Calculated properties

1. MgN₂W [P6₃/mmc]: r²SCAN cell volume per atom 9.7 Å³/atom
2. ordered MgSe₀.₅Te₀.₅ [P4/mmm]: HSEsol calculated Eg 1.38 eV
3. ScPdNiGa [F-43m], (110) surface, 6.5 Å film: HSE (remark: doubtful: it includes the strain energy of another functional's geometry) surface energy σ 1.33 J/m²
4. alpha-P3N5 [C2/c], Si substituting for N (site 3 of 3), 1 in 30: GGA-PBEsol net magnetic moment of the simulation cell (spin only) 1 μB, max. atomic spin moment ms 0.251 μB